Computed values

Within r2SCAN+U, PrUO4 in R-3m is found to have a nearest-neighbour bond length d(U–O) of 2.13 Å and a nearest-neighbour bond length d(Pr–O) of 2.47 Å.

KMoO3(IO3) in P21/c was studied in DFT-HSE06, where its theoretical minimum direct energy gap equals 4.35 eV, its theoretical band gap with SOC equals 4.33 eV and its theoretical smallest direct gap including spin–orbit coupling (SOC) equals 4.33 eV.

C14H11N3S in C2 was studied in r2SCAN+rVV10, where its E_hull equals 230 meV per atom, its cohesive energy per atom equals 5.17 eV/atom and its mass density equals 1.46 g/cm3.

Sc4Cu3Au2 in C2/m was studied in DFT-r2SCAN, where its unscreened Drude ħω_p equals 3.66 eV, its minimum unscreened plasma energy over polarizations equals 3.27 eV, its lowest plasmon energy equals 12.03 eV, its localised surface plasmon Q factor (−ε1/ε2) for 633 nm light equals 0.35, its absorptance averaged over the solar spectrum in the opaque limit equals 43 % and its light transmittance τv of a 10 nm layer equals 39 %.